Calculated properties

| Crystal | Case | Functional | Remark | Result |
|---|---|---|---|---|
| Ni3/H-Si(111), with one H on every top Si atom | lowest form found, including any reaction with the surface | r2SCAN+rVV10 | this method missed its lab check; an atom lies within the surface; it reacts with the surface, and a lower structure may well be missing | energy per atom above the bulk-metal reference 0.72 eV |
| a 4-atom Nb cluster on bare Ge(100), with buckled dimers (p(2×2)) | lowest form found, unreacted with the surface | rev-vdW-DF2 | the same calculation in r2SCAN+rVV10 missed its lab check; an atom lies within the surface; the flat form isn't level | energy per atom above the bulk-metal reference 0.79 eV |
| a 2-atom Ru cluster on hydroxylated monoclinic HfO2(-111), with 2.3 terminal OH and 2.3 bridging OH per nm² | lowest form found, unreacted with the surface | DFT-PBEsol | the same calculation in r2SCAN+rVV10 missed its lab check; rests on an intact structure that is metastable against reacting with the surface | energy per atom above the bulk-metal reference 3.89 eV; cohesive energy per atom of the adsorbed cluster, including its bonding to the surface, vs. free atoms (positive = bound) 3.88 eV |
| supported Mo_5 cluster on bare m-ZrO₂(1̄11) | lowest form found, unreacted with the surface | DFT-PBEsol | the same calculation in r2SCAN+rVV10 missed its lab check | energy per atom above the bulk-metal reference 2.41 eV; cohesive energy per atom of the adsorbed cluster, including its bonding to the surface, vs. free atoms (positive = bound) 4.71 eV; E_frag (3 + 2 atoms, fragments adsorbed) 3.21 eV |
| a 6-atom Re cluster on monolayer WS2 | lowest form found, unreacted with the surface | DFT-PBEsol | the same calculation in r2SCAN+rVV10 missed its lab check | energy per atom above the bulk-metal reference 3.24 eV; cohesive energy per atom of the adsorbed cluster, including its bonding to the surface, vs. free atoms (positive = bound) 5.55 eV |
| adsorbed tungsten cluster of 6 atoms on clean IrO₂(110) | lowest form found, unreacted with the surface | RPBE | the same calculation in r2SCAN+rVV10 missed its lab check; may include a change of the surface itself; a larger cell may hold a lower, longer shape; rests on an intact structure that is metastable against reacting with the surface; the thin slab distorts | energy per atom above the bulk-metal reference 1.31 eV; cohesive energy per atom of the adsorbed cluster, including its bonding to the surface, vs. free atoms (positive = bound) 6.35 eV; E_frag (4 + 2 atoms, fragments adsorbed) -0.29 eV; E_frag (3 + 3 atoms, fragments adsorbed) 0.80 eV |
| a 2-atom Mg cluster on bare GaN(10-10) | lowest form found, unreacted with the surface | r2SCAN+rVV10 | this method missed its lab check | energy per atom above the bulk-metal reference -0.04 eV; cohesive energy per atom of the adsorbed cluster, including its bonding to the surface, vs. free atoms (positive = bound) 1.86 eV |
| a 4-atom Co cluster on bare RuAl(110) | lowest form found, unreacted with the surface | r2SCAN+rVV10 | this method missed its lab check; a larger cell may hold a lower, longer shape; the program warned about an electronic state; the slab's magnetism may be an artefact; the reference is hcp Co, though this method puts fcc lower | energy per atom above the bulk-metal reference 0.62 eV |
| supported Ta_5 cluster on a single layer of MoTe₂ | lowest form found, unreacted with the surface | DFT-PBEsol | the same calculation in r2SCAN+rVV10 missed its lab check | energy per atom above the bulk-metal reference 2.96 eV; cohesive energy per atom of the adsorbed cluster, including its bonding to the surface, vs. free atoms (positive = bound) 5.97 eV |